PBE0-D3(BJ)/SMD//B3LYP-D4 run on the aqueous cleavage of the Ti-N bond of Ti(OH)3-NHTi(OH)3 (a cluster model of the oxidised surface of a nitride of Ti) by H2SO4, 3 further explicit waters, etchant at 1 mol/L, its parts already together, a path on which the metal first binds the new group (remark: this method missed its lab check; the change with temperature is unreliable; rough, as its top isn't a saddle; the metal has fewer neighbors than in many solids, so may react far more easily than its film; the metal may hold too few waters; ωB97M-V's barriers on metals are below measured ones; forms with a further bridge, which can be much lower, were left out) finished: log10 of the Eyring rate per bond in s⁻¹ (80 °C, 1 mol/L of preassociated etchant) = 7.4, log10 of the Eyring rate per bond in s⁻¹ (160 °C, 1 mol/L of preassociated etchant) = 8.7
ωB97M-V/SMD//B3LYP-D4 with 12 explicit outer waters plus a DLPNO-CCSD(T) correction found without them run on the aqueous equilibrium [Zn(H2O)6]²⁺ + C2H2N3⁻ ⇌ [Zn(C2H2N3)(H2O)5]⁺ + H2O, ligand, in any protonation state: 1,2,3-triazole (remark: the same calculation in ωB97M-V/SMD missed its lab check; the method's mean absolute error on like measurements is 2.3 log units) finished: log10 of the binding constant at 25 °C = 4.7
PBE0-D3(BJ) on r2SCAN+rVV10 geometries run on amorphous-phase Ta2O5, reaction Ta-O + HF → Ta-F + H-O of one molecule with one Ta-O bond, one site picked for a low-lying product, d(Ta–O) = 1.89 Å, ∠Ta–O–Ta = 151°, attacked Ta bound to 6 O, leaving O to 2 Ta (remark: the same calculation in r2SCAN+rVV10 missed its lab check on reaction energies; a learned potential made the glass; other bonds change too; the search is unsure in glasses with a metal; the molecule splits at another bond first; the attacked bond doesn't fully break) finished: reaction energy (from the free gas and the empty glass, negative if favourable) = -1.14 eV
rev-vdW-DF2 run on Ge(100)-2×1 saturated with one OH and one H per dimer (OH groups aligned on one side of the row), band of the O-H stretch of weakly hydrogen-bonded OH bonded to Ge (2 modes per cell) at the reacting site after the step O-H* + SiMe3(NMe2) → O-SiMe3* + HNMe2, supercell cross-section 1.3 nm² (remark: the product may have lower forms) finished: harmonic wavenumber (intensity-weighted mean) = 3492 cm-1
RPBE on rescaled r2SCAN geometries run on Mo2N (I41/amd), free-standing 0.8 nm diameter [100] nanowire, 18 atoms per repeat, as Mo12N6 (remark: not checked against measurements; partly reconstructed from the ideal cut) finished: excess energy over the bulk crystal (0 K) = 0.673 eV/atom, excess energy per nominal surface area (0 K) = 1.78 J/m²
r2SCAN+rVV10 run on an adatom of H on free-standing monolayer InSe (remark: the same atoms are lower as another defect; not checked against measurements) finished: formation energy when neutral (from H2 gas) = 1.70 eV
r2SCAN+rVV10 run on HfBr4 adsorbed on bare α-MoO3(010), coverage 0.77 per nm², intact (remark: not checked against measurements) finished: adsorption energy (negative if bound) = -0.61 eV
CCSD(T)//ωB97X-D3(BJ) run on gas-phase dissociative ionization e⁻ + InMe3(C2H4) → InMe2(C2H4)⁺ + CH3 + 2 e⁻ (remark: not checked against measurements) finished: thermochemical threshold energy at 0 K = 8.20 eV
transition-state theory on r2SCAN+rVV10 run on clean tungsten (110) surface, TaCl5 adsorbed, simulation cell cross-section 1.13 nm² finished: Arrhenius activation energy of molecular desorption (250 °C) = 4.46 eV, log10 of the prefactor of molecular desorption in s⁻¹ (250 °C) = 17.6, log10 of the rate constant of molecular desorption in s⁻¹ (150 °C) = -35.5, log10 of the rate constant of molecular desorption in s⁻¹ (250 °C) = -25.4, log10 of the rate constant of molecular desorption in s⁻¹ (350 °C) = -18.5, log10 of the rate constant of molecular desorption in s⁻¹ (450 °C) = -13.5
r²SCAN run on InGaZnO4 with an amorphous structure, O atom (bonded to 1 In, 1 Ga and 2 Zn; 2.58 Å from the defect) at an O vacancy holding one H (charge -1; as H on metal; the missing O was bonded to 1 In, 1 Ga and 2 Zn; nearest metals Ga at 2.0 Å, In at 2.1 Å, Zn at 2.3 Å, Zn at 2.4 Å and In at 3.6 Å) (remark: such values missed their lab check; a learned potential made the glass; it may ionize in a larger cell; metals trap two of the electrons, and in HSE06 such forms are almost never as stable as charge +1) finished: quadrupole coupling C_Q of ¹⁷O = 2.80 MHz, field-gradient asymmetry η = 0.19
binary-encounter-Bethe (BEB) theory on Hartree-Fock orbitals with an ωB97M-V threshold run on gaseous SiI3, name: triiodosilyl radical (remark: not checked against measurements) finished: electron-impact ionization rate coefficient (Maxwellian electrons, kT = 2 eV) = 1e-15 m³/s, electron-impact ionization rate coefficient (Maxwellian electrons, kT = 3 eV) = 7.1e-15 m³/s, electron-impact ionization rate coefficient (Maxwellian electrons, kT = 5 eV) = 3.9e-14 m³/s, electron-impact ionization rate coefficient (Maxwellian electrons, kT = 10 eV) = 1.7e-13 m³/s
r2SCAN + a Boltzmann size-effect model run on ScCu2Si2 (I4/mmm), single-crystalline, (101) top surface, in-plane current with I ⟂ [010], specularity parameter p = 0 at all surfaces (remark: not checked against measurements; its bulk resistivity comes from a calculation that missed its lab check) finished: thin-film resistivity at 295 K (5 nm thick) = 26.7 μΩ cm, thin-film resistivity at 295 K (10 nm thick) = 19.1 μΩ cm, thin-film resistivity at 295 K (20 nm thick) = 14.8 μΩ cm
scalar-relativistic MP2 run on neutral Ba atom interacting with a neutral Ta atom in vacuum, lowest-lying state found, unrestricted orbitals (remark: less sure, as one determinant describes the pair poorly; unlike r2SCAN's) finished: net number of unpaired spins (2 Å apart) = 1, net number of unpaired spins (2.2 Å apart) = 1, net number of unpaired spins (2.4 Å apart) = 3
HSE06 run on substitutional O at the N site in an amorphous HfO2 stack between TiN(001) electrodes with 5.2 extra O/nm², in the electrode, 4.3 Å from interface 1, coordinated by 6 Ti, 8.6×10¹³ cm⁻² (remark: one site in one model; only its sign was checked against measurements) finished: shift of the electron barrier (positive if the effective work function rises) = -0.02 eV
rev-vdW-DF2//r2SCAN+rVV10 run on rearranged form of amorphous SiO2 with F, after replacing 2.8 O per nm² by 2 F each, removal of one surface atom as SiF4(g), 1.45 nm² cell (remark: not checked against measurements; an upper bound; one patch of a glass that a learned potential made) finished: removal energy (at the easiest site found, with any ligands taken from the surface) = 3.43 eV
RPBE run on a single Ru adatom on Ru(0001) with a quarter monolayer of O (remark: not checked against measurements; the adatom is metastable, as it's lower once it enters or rearranges the surface; the added element's arrangement is assumed) finished: hopping diffusion barrier in the easiest direction = 0.862 eV